Calculated properties

compound & space group & case & functional & remark & result \\
\hline
Al₄CuRh₃ & P4/mmm & - & HSE06 & - & density of states within about 0.2 eV of the Fermi energy 0.163 states/eV per atom; G_VRH 105.8 GPa; Young's modulus (Voigt–Reuss–Hill average) 266.8 GPa; C11 328.9 GPa; C12 120.4 GPa; C13 127.6 GPa \\
ZnCa₃O & Pm3̄m & - & SevenNet-0 (machine-learned potential) & - & incompressibility 55 GPa \\
Y₂C₃N₆ & C2/m & - & LDA & - & mean atomic volume 12.0 A^3/atom \\
Sn₂Pb₃S₃Se₂ & R3m & at 2 GPa & PET-OMAD-S (machine-learned potential) & without LO-TO splitting & highest optical phonon frequency at Γ 229 1/cm \\